First-principles data

With TASK, we obtain for Ge2SSe (space group Pmn2_1) an electron effective mass m* of 0.29 m0.

Calculations on InNbO4 (space group P-4m2) (at 2 GPa) with GGA-PBEsol (remark: doubtful) yield an electron effective mass m* of 0.68 m0.

Calculations on Sr2TiSnO6 (space group P4/mmm) with GGA-PBEsol (remark: doubtful) yield an electron effective mass m* of 1.76 m0.

With GGA-PBE, we obtain for α-NaVO3 (-2% biaxial strain in the (001) plane) (remark: doubtful) an electron effective mass m* of 4.81 m0.

With LDA, we obtain for Sc3Y2Al3N8 (space group Cm) an electron effective mass m* of 0.44 m0.

Calculations on Ba3HfSn2O9 (space group P4/mmm) with GGA-PBEsol yield an electron effective mass m* of 0.25 m0.

With rev-vdW-DF2, we obtain for cubic BaTiO3 (space group Pm-3m) an electron effective mass m* of 0.56 m0. In experiments on BaTiO3 (P4mm), the electron mass is 6.5 m_e (n-type).

With r²SCAN, we obtain for SrSnO3 (space group P6_3mc) an electron effective mass m* of 0.38 m0.

Calculations on Y2AlBN4 (space group Cm) (at 2.5 GPa) with r²SCAN yield an electron effective mass m* of 0.39 m0.

Calculations on KCuZrS3 (space group Cmcm) (+2% biaxial strain in the (100) plane) with LDA (remark: doubtful) yield an electron effective mass m* of 0.56 m0.

With r²SCAN+D3(BJ), we obtain for delta-GaSe (space group P6_3mc) (-0.5% uniaxial strain along [11-20]) (remark: doubtful) an electron effective mass m* of 0.14 m0. Experimentally, unstrained GaSe (phase not stated) has an electron mass of 0.5 m_e (in the basal plane).

With GGA-PBE, we obtain for GeSiO4 (space group I-4m2) an electron effective mass m* of 0.36 m0.